Computed values

With rev-vdW-DF2, we obtain for CH2C(CH)N on the Si-terminated (111) surface of CoSi2 (remark: this method missed its lab check) a formation energy (gas-phase references: CH4, NH3, H2) of 3.46 eV. With RPBE//rev-vdW-DF2, we obtain for Cu(hfac) adsorbed on Cu(111) (hfac: hexafluoroacetylacetonate) (remark: the same calculation in rev-vdW-DF2 missed its lab check) a formation energy w.r.t. Cu(s) + H2O(g) + CH4(g) + HF(g) + H2(g) of 11.77 eV. Calculations on the O-site F dopant in a-In2O3 (relative to half a molecule each of F2 and O2, electron chemical potential at the CBM, O site originally bonded to In at 2.04, 2.05 and 2.10 Å) with HISS (remark: a learned potential made the glass; not checked against measurements; one site in one model; may include the glass's own relaxation) yield a formation energy of the defect in the +1 charge state of -0.85 eV. With optB88-vdW//rev-vdW-DF2, we obtain for Ru(CH3C(CH2)C(CH2)CH2)(CO)3* on Ru(10-15) (remark: the same calculation in rev-vdW-DF2 missed its lab check; some starts fell apart, so it may be short-lived) a formation energy referenced to solid Ru and gas-phase CH4, H2O and H2 of 6.74 eV. With optB88-vdW//rev-vdW-DF2, we obtain for MoO2(NH2)Cl adsorbed on Mo/N-terminated β-Mo2N(001) (remark: the same calculation in rev-vdW-DF2 missed its lab check) a formation energy w.r.t. Mo(s) + HCl(g) + NH3(g) + H2O(g) + H2(g) of -5.83 eV. Calculations on F_O in amorphous In-Ga-Zn-O (In:Ga:Zn = 5:1:6) (relative to half a molecule each of F2 and O2, electron chemical potential at the CBM, O site originally bonded to In at 2.14, 2.20 and 2.21 Å) with DD-PBE0 (remark: a learned potential made the glass; not checked against measurements; one site in one model; includes a lasting rearrangement of the glass) yield a formation energy of the defect in the -1 charge state of -0.38 eV. Calculations on an adsorbed tungsten atom on the (111) facet of bcc tungsten (unreconstructed surface) with DFT-r2SCAN (remark: not checked against measurements; this ideal face wouldn't be stable in equilibrium) yield an energy of formation relative to the bulk of 0.14 eV. Calculations on Ir(CH2CHCHCH2)Cp adsorbed on Ir(111) with r²SCAN+rVV10//rev-vdW-DF2 (remark: the same calculation in rev-vdW-DF2 missed its lab check) yield a formation energy (against Ir(CH2CHCHCH2)Cp(g)) of -1.34 eV and a formation energy, ΔE_form, using solid Ir, CH4 gas and H2 gas as references of 11.31 eV. Calculations on the CHCHCHCH(C)O/Mo(111) adsorption system with RPBE//rev-vdW-DF2 (remark: the same calculation in rev-vdW-DF2 missed its lab check) yield a formation energy (gas-phase references: CH4, H2O, H2) of 5.71 eV. With DFT-HSE06, we obtain for F interstitial in amorphous In-Ga-O (In:Ga = 1:2) (fluoride site at q = -1, F–Ga bond lengths 1.87 and 2.00 Å, Fermi level at the CBM, referenced to ½F2) (remark: a learned potential made the glass; not checked against measurements; one site in one model) a formation energy of the defect in the -1 charge state of -2.60 eV. With r²SCAN+rVV10//rev-vdW-DF2, we obtain for AlClI on the Al/Ir-terminated (110) surface of IrAl (remark: the same calculation in rev-vdW-DF2 missed its lab check; some starts fell apart, so it may be short-lived) a formation energy referenced to solid Al and gas-phase HCl, HI and H2 of -4.55 eV. With rev-vdW-DF2, we obtain for Ta(CH3O)2(NH) on N-terminated ε-TaN(10-11) (remark: this method missed its lab check) a formation energy w.r.t. Ta(s) + CH4(g) + H2O(g) + NH3(g) + H2(g) of -3.22 eV. With RPBE//rev-vdW-DF2, we obtain for CH3C(C)O adsorbate on Si-terminated RhSi(011) with the MnP structure (lattice axes b < a < c) (remark: the same calculation in rev-vdW-DF2 missed its lab check) a formation energy (gas-phase references: CH4, H2O, H2) of 4.18 eV. With r²SCAN+rVV10//rev-vdW-DF2, we obtain for SiCl2I on the Si-terminated (110) surface of Mo3Si (remark: the same calculation in rev-vdW-DF2 missed its lab check) an E_f (vs. HCl(g), SiH4(g), HI(g), H2(g)) of -4.00 eV. Calculations on Al(CH3)(ads) on (Al,Sc)-terminated Al3Sc(111) with C preadsorbed at 9.5 nm⁻² (supercell area of 1.16 nm²) with r²SCAN+rVV10//rev-vdW-DF2 (remark: the same calculation in rev-vdW-DF2 missed its lab check on clean surfaces; the surface itself rearranges; the layer rearranges into a higher form than its reference, and a lower one may exist; the layer has a lower arrangement that the search missed; may include a further rebuilding of the surface) yield a formation energy, ΔE_form, using solid Al, CH4 gas and H2 gas as references of -0.69 eV and a change in E_ads with respect to the pristine surface (positive = less strongly bound) of -0.72 eV. Calculations on TiI2 adsorbed on Al-terminated γ-TiAl(110) with optB88-vdW//rev-vdW-DF2 (remark: the same calculation in rev-vdW-DF2 missed its lab check) yield a formation energy, ΔE_form, using solid Ti, HI gas and H2 gas as references of -3.95 eV. With DD-PBE0, we obtain for the N_O defect in a-In-Zn-O (In/Zn = 1/3) (substituting for O that had Zn neighbors at 1.95, 1.99 and 2.04 Å and one In at 2.08 Å, Fermi energy at the conduction band edge, with respect to ½N2 and ½O2) (remark: a learned potential made the glass; not checked against measurements, and a related check on crystals missed; one site in one model; may include the glass's own relaxation) a formation energy of the defect in the +1 charge state of 5.40 eV and a formation energy of the defect in the -1 charge state of 3.75 eV. With DFT-r2SCAN, we obtain for O_i defect in amorphous In-Ga-Zn oxide, cation ratio In:Ga:Zn = 2:1:1 (at a site where it rests at charge 0 as a peroxide ion, with O bonded to In at 2.25 Å, In at 2.30 Å, In at 2.63 Å, and O bonded to In at 2.18 Å, In at 2.29 Å, In at 2.30 Å, Fermi level at the conduction band minimum, against ½O2) (remark: a learned potential made the glass; not checked against measurements, and a related check on crystals missed; one site in one model; includes a lasting rearrangement of the glass) a formation energy of the defect in the 0 charge state of 0.79 eV and a formation energy of the defect in the -2 charge state of -0.89 eV. Calculations on CHCCHCC on the Al/Rh-terminated (110) surface of RhAl with rev-vdW-DF2 (remark: this method missed its lab check) yield an E_f (vs. CH4(g), H2(g)) of 7.48 eV. With optB88-vdW//rev-vdW-DF2, we obtain for SiCl2OH on the Mo/Si-terminated (110) surface of tetragonal MoSi2 (remark: the same calculation in rev-vdW-DF2 missed its lab check; some starts fell apart, so it may be short-lived) an E_f (vs. H2O(g), SiH4(g), HCl(g), H2(g)) of -4.04 eV. Calculations on the HCO/Co(0001) adsorption system with rev-vdW-DF2 (remark: this method missed its lab check) yield a formation energy (gas-phase references: CH4, H2O, H2) of 1.50 eV. Calculations on SiCl2CH3 adsorbed at the (011) face of PtSi with Si termination (axis convention b < a < c) with rev-vdW-DF2 (remark: this method missed its lab check) yield an E_f (vs. CH4(g), SiH4(g), HCl(g), H2(g)) of -2.63 eV. Calculations on CHCHCHC adsorbed on Ru/Si-terminated CsCl-type RuSi(110) with optB88-vdW//rev-vdW-DF2 (remark: the same calculation in rev-vdW-DF2 missed its lab check) yield an E_f (vs. CH4(g), H2(g)) of 5.11 eV. With r²SCAN+rVV10//rev-vdW-DF2, we obtain for Ti(CH3CH(CH3)O)N adsorbed on N/Ti-terminated TiN(100) (remark: the same calculation in rev-vdW-DF2 missed its lab check) a formation energy w.r.t. Ti(s) + CH4(g) + H2O(g) + NH3(g) + H2(g) of 0.68 eV.